| Compound | Symmetry | Theory | Bulk elastic modulus [GPa] |
|---|---|---|---|
| Hf2AlO | P63/mmc | PBEsol | 160 |
| CaGeBr6 | Fm-3m | PBEsol | 23 |